Hf3Cu (P4/mmm), (110) surface, 11.0 Å film
functional: r2SCAN+rVV10
electronic density of states near the Fermi level (within about 0.2 eV): 1.136 states/eV per atom

orthorhombic Al<sub>2</sub>Mo (001) (No. 63), 9.2 Å thick film
functional: DFT (PBEsol)
electronic density of states near the Fermi level (within about 0.2 eV): 0.700 states/eV per atom

orthorhombic Ag<sub>5</sub>PdBa<sub>6</sub> (010) (No. 65), 16.7 Å thick film
functional: HSE06 hybrid DFT
electronic density of states near the Fermi level (within about 0.2 eV): 0.806 states/eV per atom

Zr5Ga3, (101) film, about 7 Å thick, with Al for the outermost Ga
functional: HSE12s
electronic density of states near the Fermi level (within about 0.2 eV): 0.924 states/eV per atom

tetragonal Ga<sub>2</sub>Sc<sub>4</sub>O (100) (No. 139), 10.4 Å thick film
functional: DFT (PBEsol)
electronic density of states near the Fermi level (within about 0.2 eV): 0.779 states/eV per atom

tetragonal Pt<sub>3</sub>Ru<sub>4</sub> (110) (No. 139), 3.8 Å thick film
functional: DFT (PBEsol)
electronic density of states near the Fermi level (within about 0.2 eV): 1.526 states/eV per atom

BaSrPd2P2 (P-3m1), (11-20) surface, 4.1 Å film
functional: HSE06 hybrid DFT
electronic density of states near the Fermi level (within about 0.2 eV): 0.339 states/eV per atom

Ta2IrAl3 (P63/mmc), (10-10) surface, 4.4 Å film
functional: DFT (PBEsol)
electronic density of states near the Fermi level (within about 0.2 eV): 1.013 states/eV per atom